First-principles data

Compound & Symmetry & Case & Functional & Remark & Result \\
\hline
intermetallic La$_{2}$NiSn$_{6}$ & Amm2 & - & r²SCAN & - & formation energy from the elements -0.58 eV per atom \\
intermetallic Fe$_{6}$Ga & C2/m & (110)-oriented surface & r²SCAN & - & vacuum work function 4.29 eV \\
rubidium cerium oxide (Rb$_{2}$CeO$_{3}$) & Cmc2$_{1}$ & - & HSE & - & formation energy from the elements -2.32 eV per atom \\
BeIn2Te4 & I-4 & - & the RPA on the bulk modulus (on r²SCAN's orbitals) & - & RPA bulk modulus 34.9 GPa \\
potassium lithium telluride (KLiTe) & P4/nmm & - & r²SCAN & - & magnetic moment 0.00 μB per atom \\
CuFeO(PO$_{4}$) & Pnma & - & r²SCAN & - & G 56 GPa; Young's modulus of elasticity 149 GPa \\
Rb$_{2}$TeS$_{4}$ & C2/m & - & r²SCAN+rVV10 & - & G 13 GPa; Young's modulus of elasticity 33 GPa \\
barium strontium oxide (BaSrO$_{2}$) & R$\bar{3}$m & - & r²SCAN+rVV10 & - & cell volume per atom 18.9 Å^3/atom \\
Zr2MoO6 & P-1 & - & HSE & - & magnetic moment 0.00 μB per atom \\
Ca3Al3SbSi2O14 & P321 & - & diffusion Monte Carlo on cohesion (with LDA's fixed nodes) & - & DMC atomization energy per atom 6.086 eV per atom \\
iron germanide (Fe$_{13}$Ge$_{3}$) & Pm$\bar{3}$m & - & r²SCAN & - & magnetic moment 2.09 μB per atom \\
Th2NiSi2 & C2/m & - & r²SCAN & - & formation energy from the elements -0.80 eV per atom \\
intermetallic Ti$_{4}$WBi$_{2}$ & I4/mcm & - & r²SCAN & - & B$_{0}$ 77 GPa \\
LiGeCl3 & R3c & (10-14) surface & r²SCAN+rVV10 & - & γ$_{surf}$ 0.24 J/m2 \\
potassium zirconium telluride (K$_{4}$ZrTe$_{4}$) & P4$_{2}$/nmc & - & r²SCAN+rVV10 & - & density 3.38 g cm⁻³; decomposition energy (negative if stable) -6 meV/atom; crystal binding energy relative to isolated atoms 3.41 eV per atom \\
Sr$_{2}$Ca$_{2}$Sb$_{2}$O & I4/mmm & - & diffusion Monte Carlo on cohesion (with LDA's fixed nodes, against r²SCAN+rVV10) & - & DMC correction to E$_{coh}$ -0.32 eV per atom \\
ilmenite-type ZnTiO3 & R-3 & (0001) surface & r²SCAN & - & VBM depth below vacuum 6.59 eV \\
intermetallic Sc$_{4}$MgGa$_{3}$ & R$\bar{3}$m & - & r²SCAN & - & cell volume per atom 19.4 Å^3/atom \\
lanthanum germanide (La$_{4}$Ge$_{3}$) & I$\bar{4}$3d & - & r²SCAN+rVV10 & - & magnetic moment 0.00 μB per atom \\
Zr2NiAl3 & R-3m & (20-25) surface & r²SCAN & - & γ$_{surf}$ 2.08 J/m2 \\
hafnium tantalum nitride (HfTa$_{3}$N$_{6}$) & P2$_{1}$/m & (20$\bar{1}$)-oriented surface & r²SCAN & - & γ$_{surf}$ 1.37 J/m2 \\
rocksalt protactinium monocarbide & - & - & r²SCAN & - & magnetic moment 0.00 μB per atom \\
intermetallic GdHg$_{3}$ & P6$_{3}$/mmc & (21$\bar{3}$0)-oriented surface & r²SCAN & - & vacuum work function 3.98 eV \\
nickel gallium arsenide (Ni$_{2}$GaAs) & P2$_{1}$/c & - & r²SCAN & - & cell volume per atom 13.4 Å^3/atom \\
bismuth selenide (Bi$_{8}$Se$_{3}$) & R$\bar{3}$m & - & r²SCAN+rVV10 & - & formation energy from the elements -0.19 eV per atom \\
Au$_{3}$PSe$_{4}$ & Pmn2$_{1}$ & - & r²SCAN & - & density 7.88 g cm⁻³; decomposition energy (negative if stable) 144 meV/atom; crystal binding energy relative to isolated atoms 2.95 eV per atom \\
alpha-AgGaO2 & R-3m & - & r²SCAN+rVV10 & - & density 7.35 g cm⁻³; decomposition energy (negative if stable) -67 meV/atom; crystal binding energy relative to isolated atoms 4.44 eV per atom \\
BaSrSiO4 & P21/m & - & HSE & - & calculated bandgap 6.53 eV \\
tetragonal bilayer strontium ruthenate & - & - & r²SCAN & the magnetic order is undecided & largest atomic magnetic moment 1.14 μB; saturation magnetisation μ_0M_s 0.30 T; modulus of the electron spin polarization P(E$_{F}$) 84 %; min(E$_{non}$-FM) − E$_{FM}$ 0.0 meV per magnetic atom \\
Ruddlesden-Popper Ba2SnO4 & I4/mmm & - & HSE & - & calculated direct band gap 4.72 eV \\
strontium calcium antimonide (SrCa$_{2}$Sb$_{2}$) & P$\bar{3}$m1 & - & r²SCAN+rVV10 & - & B$_{0}$ 34 GPa \\
intermetallic MnFe$_{2}$Ga$_{3}$ & Cmmm & (100)-oriented surface & r²SCAN & - & γ$_{surf}$ 1.49 J/m2 \\